Computed values

Si(100)-(2×1), with one Br on each dimer atom, one impact of a neutral 25 eV Ar atom, incident along the normal, aimed at a point 0.1 Å from the highest Si atom, on a line that passes 0.77 Å from Br 2.1 Å above the top and 0.10 Å from Si at the top, slab at 0 K
functional: r²SCAN+rVV10 on r²SCAN geometries
remark: not checked against measurements; one trajectory, not a mean
lasting energy change (of the relaxed slab and whatever left it, at rest, over the untouched slab and the free projectile): 3.79 eV

bare monoclinic HfO2(-111), one impact of a neutral 5 eV F atom, incident along the normal, on a line that passes 0.80 Å from O 1.2 Å below the top and 1.59 Å from Hf 1.2 Å below the top, slab at 0 K
functional: r²SCAN
remark: not checked against measurements; one trajectory, not a mean
lasting energy change (of the relaxed slab holding the F and whatever left it, at rest, over the untouched slab and the free projectile): -3.02 eV